Calculated properties

Compound & Symmetry & System & Method & Remark & Result \\
\hline
Sn on Mo's site beside an adatom of H in free-standing monolayer 2H-MoS2 & - & - & HSE06 hybrid DFT & such sites, shapes and spins missed their lab check & shortest Sn–S bond length, charge state 0 2.42 Å; q$_{Bader}$(Sn), charge state 0 1.55 e; shortest H–S bond length, charge state 0 1.35 Å; z(H) − z(outer atomic plane), charge state q = 0 1.15 Å; q$_{Bader}$(H), charge state 0 0.03 e; total magnetic moment (spin only) in charge state -1 0.0 Bohr magnetons \\
Zn$_4$SeS$_3$ & P$\bar{4}$3m, No. 215 & sulfur-site tin, ordered phase of the alloy & DD-RSH-CAM & - & d$_{min}$(Sn–S), q = +4 2.65 Å; off-center distance of the Sn dopant, charge state +4 1.48 Å; d$_{min}$(Sn–Zn), q = +2 2.73 Å; off-center distance of the Sn dopant, charge state +2 0.23 Å; d$_{min}$(Sn–Zn), q = +1 2.64 Å; off-center distance of the Sn dopant, charge state +1 0.12 Å \\